Q: What does DFT (r2SCAN) give for a (010)-oriented surface of Zn2Ir3Y3Mg [#38] (18.3 Å thick)?
A: The E_surf is 1.48 J/m².

Q: What does DFT (r2SCAN) give for a (001)-oriented surface of TiZrC [#12] (10.8 Å thick)?
A: The E_surf is 2.42 J/m².

Task: estimate the DFT (r2SCAN) result for a (100)-oriented surface of Ga2PdLaSi [#44] (6.3 Å thick).
Answer: E_surf 1.23 J/m²

Task: estimate the r2SCAN+SOC result for the (101) surface of Au2Sn [I4/mmm] (6.8 Å film) (remark: doubtful: it includes the strain energy of another functional's geometry).
Answer: E_surf 0.39 J/m²